First-principles data

With PW91, we obtain for NaNCO in #160 an electron effective mass of 0.66 m_0.

With MS2, we obtain for normal spinel MgIn<sub>2</sub>S<sub>4</sub> an electron effective mass of 0.39 m_0.

With DFT-PBE, we obtain for ScAlN2 in P3m1 (-4.5% biaxial strain in the (0001) plane, other dimensions held) (remark: doubtful) an electron effective mass of 0.79 m_0.

Calculations on Al<sub>2</sub>GaN<sub>3</sub> (aluminum gallium nitride) in #139 (at the lattice parameters of Sc<sub>2</sub>GaN<sub>3</sub>) with DFT (r2SCAN) (remark: doubtful) yield an electron effective mass of 0.38 m_0.

With DFT-PBEsol, we obtain for ScInN<sub>2</sub> (scandium indium nitride) in #166 an electron effective mass of 0.41 m_0.

Calculations on BAl<sub>2</sub>P<sub>2</sub>As in #119 with DFT-PBE yield an electron effective mass of 0.34 m_0.

With PBE+D3, we obtain for B3 AlP an electron effective mass of 0.33 m_0.

With r²SCAN+rVV10, we obtain for GaAs (gallium arsenide) an electron effective mass of 0.05 m_0. When GaAs (F-43m) is measured, the electron mass is 0.07 m_e (band edge).

With LAK, we obtain for KLaTe2 in R-3m an electron effective mass of 0.59 m_0.

With DFT (LDA), we obtain for AlSb (aluminum antimonide) an electron effective mass of 0.34 m_0. In experiments on AlSb (F-43m), the electron mass is 0.39 m_e (zincblende).

With DFT-PBE, we obtain for HgZnS<sub>2</sub> (mercury zinc sulfide) in #156 an electron effective mass of 0.06 m_0.

With DFT (LDA), we obtain for Li<sub>4</sub>ClF<sub>3</sub> in #221 (remark: doubtful) an electron effective mass of 0.59 m_0.

Calculations on K<sub>2</sub>PdBr<sub>4</sub> (potassium palladium bromide) in #123 (+3% uniaxial strain parallel to [001]) with DFT (LDA) yield an electron effective mass of 0.62 m_0.

With WC, we obtain for GaAl<sub>2</sub>P<sub>2</sub>As in #119 (remark: doubtful) an electron effective mass of 0.33 m_0.

With DFT-PBEsol, we obtain for B1 RbF (at a pressure of 1 GPa) an electron effective mass of 0.46 m_0.

With optB86b-vdW, we obtain for 2H-SnS<sub>2</sub> in #164 (biaxially strained by -1% in the (0001) plane) an electron effective mass of 0.40 m_0.

With GLLB-SC, we obtain for InGa<sub>2</sub>AlAs<sub>4</sub> (indium gallium aluminum arsenide) in #115 (at the lattice parameters of InGa<sub>2</sub>AlP<sub>4</sub>) (remark: doubtful) an electron effective mass of 0.33 m_0.

With PBEsol+D3(BJ), we obtain for CaMg2Sb2 in P-3m1 an electron effective mass of 0.30 m_0.

With DFT-PBE, we obtain for GeSi3 in P3m1 (-0.5% uniaxial strain along [0001]) an electron effective mass of 0.29 m_0.

Calculations on ScGaPAs in R3m with DFT-PBEsol yield an electron effective mass of 0.54 m_0.

Calculations on ScAgSe<sub>2</sub> (scandium silver selenide) in #164 (biaxially strained by -0.75% in the (0001) plane) with DFT-PBEsol yield an electron effective mass of 0.37 m_0.

With DFT-PBE, we obtain for Na2Te in Fm-3m an electron effective mass of 0.21 m_0.

Calculations on tetragonal CsAuBr3 perovskite in I4/mmm with revPBE+D3(BJ) yield an electron effective mass of 0.14 m_0.

With DFT-PBEsol, we obtain for ZnO (zinc oxide) (at a pressure of 8 GPa) an electron effective mass of 0.15 m_0. When ZnO (P63mc) at ambient pressure is measured, the electron mass is 0.24 m_e (298 K).

Calculations on Al<sub>3</sub>P<sub>2</sub>N in #44 with DFT (LDA) (remark: doubtful: the gap is so narrow that the bands may be inverted) yield an electron effective mass of 0.33 m_0.

Calculations on AlBP<sub>2</sub> in #115 (at the lattice parameters of GaBP<sub>2</sub>) with DFT (LDA) (remark: doubtful) yield an electron effective mass of 0.40 m_0.

Calculations on SiS2 in P41212 with DFT-PBEsol yield an electron effective mass of 0.61 m_0.

Calculations on ScYN2 in P4/nmm with LAK (remark: doubtful) yield an electron effective mass of 0.26 m_0.

Calculations on AlN (aluminum nitride) (at a pressure of 3 GPa) with PBE+D3(BJ) yield an electron effective mass of 0.31 m_0.

With GLLB-SC, we obtain for CaSnN2 in R-3m, rhombohedral an electron effective mass of 0.34 m_0.

Calculations on beta-SrCN<sub>2</sub> in #166 (+1.6% (0001) biaxial strain, out-of-plane dimension fixed) with mBJ (remark: doubtful) yield an electron effective mass of 0.75 m_0.

With DFT (LDA), we obtain for calcite-type InBO3 in R-3c an electron effective mass of 0.47 m_0.